r2SCAN+U predicts that KPu2F6 (space group #139) has a Pu 6d partial density of states at the Fermi level per eV per Pu atom of 0.034, a Pu 5f partial density of states at the Fermi level per eV per Pu atom of 3.00 and a F 2p partial density of states at the Fermi level per eV per F atom of 0.018.
r2SCAN gives KBeAsO4 (space group #82) a mh (∥ ab) of 4.4 m_e and a hole effective mass along the c axis of 3.7 m_e.
r2SCAN+rVV10 predicts that C8H8F4I2N2 (space group #14) has a ΔE_hull of 365 meV per atom, a cohesive energy per atom of 4.37 eV per atom, a density of 2.52 g/cm3 and an E_form (SOC) of -0.353 eV per atom.
r2SCAN predicts that La2Rh4InGa3 (space group #115) has a first-neighbor distance r(Rh–Ga) of 2.48 Å, a first-neighbor distance r(Rh–In) of 2.62 Å and a first-neighbor distance r(La–Rh) of 3.24 Å.
r2SCAN+rVV10 shifted to the HSE06 gap gives RbSnSeS2 (space group P-1) a calculated blueshift of the absorption onset from the bandgap of 0.29 eV, a direct optical absorption onset E_onset at 10 μm⁻¹ of 3.08 eV, an absorption coefficient at 589 nm from direct transitions of 0.00 per μm and an ideal solar conversion efficiency of a 0.5 micron thick PV cell without phonon-assisted absorption of 10.2 %.
r2SCAN predicts that CuZnAl (space group #44) has a volume per atom of 13.5 Å³/atom.
r2SCAN predicts that Ba2ZnAl5 (space group #63) has a magnetization M of 0.05 Bohr magnetons per atom.
r2SCAN + spin-orbit coupling predicts that InTi4Se8 (space group #216) has a magnetocrystalline anisotropy K of -0.0003 MJ/m³ and a MCA energy of -0.0002 meV per magnetic atom.
r2SCAN+U+rVV10 predicts that CsTlCoBr4 (space group P21/m) has a me* of 44.00 m_e.
r2SCAN predicts that LiAgCaCl4 (space group #74) has a splitting of the top two valence bands of 0.03 eV.
r2SCAN gives SrCu2Se2 (space group #139) a ⟨q_Bader⟩(Sr) of 1.50 e, a ⟨q_Bader⟩(Cu) of 0.36 e and a ⟨q_Bader⟩(Se) of -1.10 e.
r2SCAN predicts that Ti4MnIn3 (space group #123) has an In 5p PDOS per atom integrated over occupied states of 2.5 and an occupied In 5p band center relative to the Fermi level of -3.11 eV.
r2SCAN predicts that HfNi5 (space group P6/mmm) has a Fermi-level density of states g(EF) in the presence of SOC of 0.80 per eV per atom and a cohesive energy with SOC of 5.07 eV per atom.
r2SCAN+U gives Na2V3F8 (space group C2/m) a first-neighbor distance r(V–F) of 2.05 Å and a first-neighbor distance r(Na–F) of 2.24 Å.
r2SCAN+rVV10 gives C4H7ONICl (space group #2) a me* of 8.70 m_e.
r2SCAN+rVV10 shifted to the HSE06 gap gives FrRb3I4 (space group #65) a direct optical absorption onset E_onset at 1 μm⁻¹ of 4.80 eV, a calculated blueshift of the absorption onset from the bandgap of 0.03 eV, a direct optical absorption onset E_onset at 10 μm⁻¹ of 5.59 eV, an absorption coefficient at 589 nm from direct transitions of 0.00 per μm and an ideal solar conversion efficiency of a 0.5 micron thick PV cell without phonon-assisted absorption of 0.0 %.